First-principles data

[r2SCAN+rVV10] SiO₂(101) (α-cristobalite, 4.9 single silanols/nm²), loss peak (mostly the symmetric C-H stretch of CH3 bonded to Si) in the infrared difference spectrum (after less before, reacting groups only, field normal to the surface, 20 cm-1 line width) of the step O-SiMe3* + BCl3 → O-BCl2* + SiMe3Cl (earlier: SiMe3(NMe2) binds at O-H and loses NMe2 as HNMe2), 1.6 nm² per periodic cell (remark: not checked against measurements; the product may have lower forms): IR intensity loss per cell (equivalent single line of the same peak height) = 2.1 km/mol